Computed values

Within DFT-r2SCAN, an In atom (with a share of the trapped electrons; neighbours O at 2.07, 2.13 and 2.21 Å; nearest metal In at 2.84 Å; 1.78 Å from the defect) at an O vacancy holding one H (charge -1; as H on metal; the missing O was bonded to 2 In and 1 Zn; nearest metals In at 1.6 Å, In at 1.8 Å, Zn at 2.2 Å, Zn at 2.6 Å and In at 3.4 Å) in amorphous InGaZnO4 of low density (5.24 g/cm³) (remark: a learned potential made the glass; metals trap two of the electrons, and in HSE06 such forms are almost never as stable as charge +1) is found to have a sphere-projected s population difference for the same atom (defective minus defect-free) of 0.13.